compound  system  method  remark  thermodynamic threshold energy at 0 K [eV]
gas-phase dissociative electron attachment e⁻ + Zr(NHtBu)(OMe)3 → Zr(NHtBu)(OMe)2⁻ + OCH3  -  ωB97M-V//ωB97X-D3(BJ)  not checked against measurements  4.63
gas-phase dissociative electron attachment e⁻ + ZrCp(OH)2 → ZrCp(OH)⁻ + OH  -  CCSD(T)//ωB97X-D3(BJ)  not checked against measurements; a ground state's spin is unsure  5.21
gas-phase dissociative electron attachment e⁻ + Ta(CH2SiMe3)Cl4 → TaCl4⁻ + CH2SiMe3  -  B2GP-PLYP-D3(BJ)//ωB97X-D3(BJ)  not checked against measurements; a ground state's spin is unsure  1.02
gas-phase ion-pair formation e⁻ + Ni(vtms)(CO)3 → Ni(CO)3⁻ + SiMe3(vinyl)⁺ + e⁻  vtms: vinyltrimethylsilane  B2GP-PLYP-D3(BJ)//ωB97X-D3(BJ)  not checked against measurements; the double hybrid and the other functionals disagree; spin-contaminated  9.56